{"formula": "Al2TeS4", "sg": "C2/m, no. 12", "case": "applied [010]–[100] shear of +1.5%", "xc": "GLLB-SC", "hole mass (harmonic mean over directions) [m_e]": 1.128}
{"formula": "Ni3AgCuGa3", "sg": "Pmm2", "xc": "r²SCAN", "longest distance from Cu to its first shell of neighbours [Å]": 2.735}
{"formula": "ordered In0.75Al0.25P0.5Sb0.5", "sg": "Pm, no. 6", "xc": "PET-MAD-S 1.6 (machine-learned potential)", "shear modulus (Hill average) [GPa]": 25.49, "Young's modulus (Hill average) [GPa]": 66.04, "highest zone-centre vibration of the computed cell [cm⁻¹]": 401.8, "energy relative to the Fmm2 order [meV/atom]": 12.21, "Poisson's ratio (Hill average)": 0.295, "Vickers hardness (empirical estimate) [GPa]": 3.849}
{"formula": "TmMg3", "sg": "Pm-3m", "xc": "SevenNet-l3i5 (machine-learned potential)", "volume [Å³/atom]": 25}
{"formula": "ZrSi3C2Ge2", "sg": "Cm, no. 8", "case": "at 1.5 gigapascals", "xc": "PBEsol", "volume [Å³/atom]": 15}
{"formula": "Co6BSnPb", "sg": "P4/nmm", "xc": "PBEsol+DMFT", "largest lasting moment of a d shell in the paramagnet [μB]": 0.366, "largest instantaneous moment of a d shell [μB]": 1.448, "mass enhancement of the quasiparticles": 1.709}
{"formula": "Nb2V2PdIn", "sg": "Cmm2", "xc": "r²SCAN", "longest distance from Pd to its first shell of neighbours [Å]": 3.368}
{"formula": "KAgO2", "sg": "Pmmm, no. 47", "case": "ε_biax = -3% in the (001) plane", "xc": "AM05", "mean electron effective mass [m_e]": 0.70}
{"formula": "Ba2CPNIBr", "sg": "Pm", "xc": "vdW-DF-C09", "remark": "doubtful: it includes the strain energy of another functional's geometry", "formation energy [eV/atom]": -1.4}
{"formula": "TaVNi6", "sg": "Pmm2, no. 25", "case": "ε_biax = +3.6% in the (010) plane", "xc": "rSCAN", "density of states within about 0.2 eV of the Fermi level [states/eV per atom]": 0.732}
{"formula": "ordered W0.25Mo0.75S1.5Se0.5", "sg": "Imm2, no. 44", "xc": "r2SCAN+D3(BJ)", "lattice constant a [Å]": 3.204, "lattice constant b [Å]": 25.08, "lattice constant c [Å]": 5.543, "density [g/cm³]": 6.131, "mean distance to the nearest neighbour [Å]": 2.420, "shortest distance from S to its first shell of neighbours [Å]": 2.387}
{"formula": "FeCuBi2O6", "sg": "R3, no. 146", "xc": "WC", "remark": "not the ground state", "net magnetic moment [μB/atom]": 0.3}
{"formula": "Hf5TeS3", "sg": "Cm, no. 8", "xc": "SCAN+rVV10", "remark": "doubtful: it includes the strain energy of another functional's geometry", "formation energy [eV/atom]": -1.1}
{"formula": "YCoAl4", "sg": "Cmcm, no. 63", "xc": "PET-OMat-S (machine-learned potential)", "bulk modulus [GPa]": 90}
{"formula": "Ba6MoWO12", "sg": "R-3", "case": "+2% biaxial strain in the (10-10) plane, other dimensions held", "xc": "HSE06", "theoretical smallest direct gap [eV]": 3.968, "mean in-plane stress, positive in tension [GPa]": 3.516}
{"formula": "V2Cu3Ni3", "sg": "Pmmm", "xc": "r²SCAN", "remark": "doubtful", "density of states within about 0.2 eV of the Fermi level [states/eV per atom]": 0.825}
{"formula": "ordered Na0.75Li0.25GaC", "sg": "P-6m2, no. 187", "xc": "PET-OMAD-S (machine-learned potential)", "formation energy [eV/atom]": 0.3}
{"formula": "In7Te", "sg": "Fm-3m, no. 225", "case": "+0.75% axial strain in the [110] direction", "xc": "HSE06", "theoretical band gap [eV]": 0.0}
{"formula": "TaPd3", "sg": "Pmmn, no. 59", "case": "keeping the TaNi3 lattice", "xc": "r2SCAN+rVV10", "density of states within about 0.2 eV of the Fermi level [states/eV per atom]": 0.391}
{"formula": "Ir2Ta", "sg": "Pnma", "xc": "PBEsol", "bulk modulus [GPa]": 325}
{"formula": "Ag4Cu5", "sg": "I4/mmm, no. 139", "xc": "MACE-MPA-0 (machine-learned potential)", "shear modulus (Hill average) [GPa]": 26.58, "Young's modulus (Hill average) [GPa]": 73.17, "elastic constant C11 [GPa]": 120.5, "elastic constant C12 [GPa]": 77.22, "elastic constant C13 [GPa]": 96.21, "elastic constant C33 [GPa]": 108.2}
{"formula": "CaLa5S8", "sg": "I-4", "xc": "r²SCAN", "lattice constant a [Å]": 8.725, "lattice constant c [Å]": 8.758, "density [g/cm³]": 4.937, "mean distance to the nearest neighbour [Å]": 2.911}
{"formula": "Sc2CoIn8", "sg": "P4/mmm, no. 123", "xc": "HSE06", "density of states within about 0.4 eV of the Fermi level [states/eV per atom]": 0.359, "shear modulus (Hill average) [GPa]": 32.48, "Young's modulus (Hill average) [GPa]": 84.80, "elastic constant C11 [GPa]": 128.3, "elastic constant C12 [GPa]": 43.91, "elastic constant C13 [GPa]": 46.40}
{"formula": "gallium(III) telluride", "sg": "Fddd, no. 70", "experiment": "Ga2Te3 (α, F-43m): formation enthalpy -239 kJ/mol, or -0.495 eV/atom", "xc": "PET-OMat-S (machine-learned potential)", "formation energy [eV/atom]": -0.2}
{"formula": "ordered Sn0.5Si0.5S0.5Se1.5", "sg": "P21/m, no. 11", "xc": "PET-OMAD-S+D3(BJ) (machine-learned potential)", "remark": "doubtful: it relaxed to a cell whose proportions differ from the given one's by over 8%", "formation energy [eV/atom]": -0.4}
{"formula": "Na2TaBr6", "sg": "Fm-3m, no. 225", "xc": "r²SCAN", "density [g/cm³]": 4.263, "mean distance to the nearest neighbour [Å]": 2.796, "lattice constant a [Å]": 10.32, "mean distance from the Na site to its 12 nearest neighbours [Å]": 3.651}
{"formula": "NaGaPH", "sg": "P63mc", "xc": "SevenNet-l3i5 (machine-learned potential)", "bulk modulus [GPa]": 43}
{"formula": "Ru3NiAl6", "sg": "Amm2, no. 38", "xc": "HISS", "theoretical band gap [eV]": 0.0}
{"formula": "ordered Ta0.5Nb0.5Ru2", "sg": "P-3m1, no. 164", "xc": "PBEsol", "formation energy [eV/atom]": -0.1}
{"formula": "ordered SnCd0.5Zn0.5Se2", "sg": "I-42m, no. 121", "xc": "r²SCAN", "theoretical band gap [eV]": 0.4}
{"formula": "BaMg2LaFe", "sg": "P4/mmm", "case": "-1% biaxial strain in the (001) plane", "xc": "PBEsol+DMFT", "theoretical band gap [eV]": 0.0}
{"formula": "Co2AuCuSn4", "sg": "P-3m1", "xc": "AM05", "formation energy [eV/atom]": -0.1}